Compound; Symmetry; Case; Theory; Result
Pt₃Se₄Te₂; #156; +1.6% uniaxial strain along [11-20], other dimensions held; r²SCAN+rVV10; density of states within about 0.2 eV of the Fermi level 0.300 states/eV per atom
RbSrMg₄; #216; -; MS0; theoretical band gap 0.0 eV